Calculated properties

L12 Ni3Cu / r²SCAN / mass per unit volume 9.30 g cm⁻³ / formation energy with respect to competing phases 54 meV atom⁻¹ / cohesion energy 4.41 eV/atom / density of states at the Fermi level 0.83 per eV per atom
1T-vanadium diselenide / r2SCAN+rVV10 / mass per unit volume 5.61 g cm⁻³ / formation energy with respect to competing phases 12 meV atom⁻¹ / cohesion energy 4.28 eV/atom / density of states at the Fermi level 0.46 per eV per atom
NiMnF8 (space group P2/c) / r2SCAN+rVV10 / mass per unit volume 4.10 g cm⁻³ / formation energy with respect to competing phases 8 meV atom⁻¹ / cohesion energy 3.65 eV/atom
Sc2InGe2 (scandium indium germanide) (space group P4/mbm, no. 127) / r²SCAN / mass per unit volume 5.88 g cm⁻³ / formation energy with respect to competing phases 70 meV atom⁻¹ / cohesion energy 4.29 eV/atom / density of states at the Fermi level 0.53 per eV per atom
Fe2Pd2PtAl intermetallic (space group P2/m, no. 10) / r²SCAN / mass per unit volume 10.88 g cm⁻³ / formation energy with respect to competing phases 87 meV atom⁻¹ / cohesion energy 4.92 eV/atom / density of states at the Fermi level 0.41 per eV per atom
Ca4SnTe5 (calcium tin telluride) (space group P21/m, no. 11) / r²SCAN / mass per unit volume 4.33 g cm⁻³ / formation energy with respect to competing phases 72 meV atom⁻¹ / cohesion energy 3.81 eV/atom
Al2SbAs (space group R3m, no. 160) / r2SCAN+rVV10 / mass per unit volume 4.02 g cm⁻³ / formation energy with respect to competing phases 44 meV atom⁻¹ / cohesion energy 3.71 eV/atom
Ta4Nb4NiBeSi2 (space group P4, no. 75) / r²SCAN / mass per unit volume 10.76 g cm⁻³ / formation energy with respect to competing phases 19 meV atom⁻¹ / cohesion energy 6.74 eV/atom / density of states at the Fermi level 0.71 per eV per atom
CsNaMnAs2O6 (space group P21, no. 4) / r2SCAN+U / mass per unit volume 3.74 g cm⁻³
LiLaSiO4 (lithium lanthanum orthosilicate) (space group Pnma, no. 62) / r²SCAN / mass per unit volume 4.61 g cm⁻³ / cohesion energy 6.22 eV/atom
LiZr2O2 (lithium zirconium oxide) (space group R-3m, no. 166) / r²SCAN / mass per unit volume 5.41 g cm⁻³ / formation energy with respect to competing phases 152 meV atom⁻¹ / cohesion energy 5.96 eV/atom / density of states at the Fermi level 0.52 per eV per atom
ReSi3P3 (space group Pm, no. 6) / r²SCAN / mass per unit volume 4.53 g cm⁻³ / cohesion energy 4.66 eV/atom
In2Ti4N3 (indium titanium nitride) (space group R-3m, no. 166) / r²SCAN / mass per unit volume 6.50 g cm⁻³ / cohesion energy 5.59 eV/atom / density of states at the Fermi level 0.371 per eV per atom
MgHgGa3As3Se2 (space group Cm, no. 8) / r2SCAN+rVV10 / mass per unit volume 5.58 g cm⁻³ / cohesion energy 3.19 eV/atom
Re4TcC3 (rhenium technetium carbide) (space group P3m1, no. 156) / r²SCAN / mass per unit volume 16.47 g cm⁻³ / formation energy with respect to competing phases 38 meV atom⁻¹ / cohesion energy 7.45 eV/atom / density of states at the Fermi level 0.24 per eV per atom
RbY2ThSb2Te2 (space group R-3m, no. 166) / r2SCAN+rVV10 / mass per unit volume 6.13 g cm⁻³ / formation energy with respect to competing phases 14 meV atom⁻¹ / cohesion energy 4.75 eV/atom / density of states at the Fermi level 0.23 per eV per atom
KDyS2 (potassium dysprosium sulfide) (space group R-3m, no. 166) / HSE06 / mass per unit volume 4.26 g cm⁻³ / formation energy with respect to competing phases -195 meV atom⁻¹
TiInB (titanium indium boride) (space group P-6m2, no. 187) / r²SCAN / mass per unit volume 6.47 g cm⁻³ / cohesion energy 5.05 eV/atom / density of states at the Fermi level 0.459 per eV per atom
MgCdZn2Se4 (magnesium cadmium zinc selenide) (space group R3m, no. 160) / r2SCAN+rVV10 / mass per unit volume 4.89 g cm⁻³ / formation energy with respect to competing phases 31 meV atom⁻¹ / cohesion energy 3.10 eV/atom
Ta4PtZn2 intermetallic (space group Cmmm, no. 65) / r²SCAN / mass per unit volume 15.40 g cm⁻³ / formation energy with respect to competing phases 46 meV atom⁻¹ / cohesion energy 6.06 eV/atom / density of states at the Fermi level 0.54 per eV per atom
ScSb4Te2 (space group R-3m, no. 166) / r2SCAN+D4 / mass per unit volume 6.09 g cm⁻³ / formation energy with respect to competing phases 28 meV atom⁻¹ / density of states at the Fermi level 0.34 per eV per atom
YMg16Si7O31F (space group R3m) / r2SCAN0 / mass per unit volume 3.69 g cm⁻³
Ti3AlSi5 (titanium aluminum silicide) (space group Cmcm, no. 63) / r²SCAN / mass per unit volume 3.98 g cm⁻³ / formation energy with respect to competing phases 8 meV atom⁻¹ / cohesion energy 5.10 eV/atom / density of states at the Fermi level 0.24 per eV per atom
Na2Ni2Mo3O12 (space group P212121) / r2SCAN+U / mass per unit volume 4.22 g cm⁻³ / formation energy with respect to competing phases -12 meV atom⁻¹
Os2MnSi (space group Fm-3m) / r²SCAN / mass per unit volume 14.90 g cm⁻³ / formation energy with respect to competing phases -79 meV atom⁻¹ / cohesion energy 6.36 eV/atom / density of states at the Fermi level 0.45 per eV per atom
LiCa6Cu22 intermetallic (space group Fm-3m, no. 225) / r²SCAN / mass per unit volume 5.96 g cm⁻³ / formation energy with respect to competing phases 40 meV atom⁻¹ / cohesion energy 3.51 eV/atom / density of states at the Fermi level 0.34 per eV per atom
Bi2Sb3As3O12 (space group P-1, no. 2) / r²SCAN / mass per unit volume 5.89 g cm⁻³ / formation energy with respect to competing phases 15 meV atom⁻¹ / cohesion energy 4.09 eV/atom
RbCuZnTe2 (rubidium copper zinc telluride) (space group I-4m2, no. 119) / r²SCAN / mass per unit volume 5.48 g cm⁻³ / formation energy with respect to competing phases 25 meV atom⁻¹ / cohesion energy 2.78 eV/atom
MoTcO6 (space group Fm-3m) / r²SCAN / mass per unit volume 4.53 g cm⁻³ / formation energy with respect to competing phases 62 meV atom⁻¹ / cohesion energy 5.32 eV/atom / density of states at the Fermi level 0.17 per eV per atom
PdPtS2 (palladium platinum sulfide) (space group P42/m, no. 84) / r2SCAN+rVV10 / mass per unit volume 8.89 g cm⁻³ / formation energy with respect to competing phases 5 meV atom⁻¹ / cohesion energy 4.67 eV/atom
Ba4HO (space group Imma, no. 74) / r²SCAN / mass per unit volume 4.31 g cm⁻³ / formation energy with respect to competing phases 154 meV atom⁻¹ / cohesion energy 3.16 eV/atom / density of states at the Fermi level 0.56 per eV per atom
TaN (space group P-6) / r²SCAN / mass per unit volume 14.65 g cm⁻³ / formation energy with respect to competing phases 29 meV atom⁻¹ / cohesion energy 7.70 eV/atom / density of states at the Fermi level 0.06 per eV per atom [experiment: TaN (hexagonal, P-62m): cohesive energy = 7.8 eV per atom (atomization enthalpy at 298 K, thermochemical cycle); TaN (phase not stated): density = 13800 kg/m³, or 13.8 g/cm³]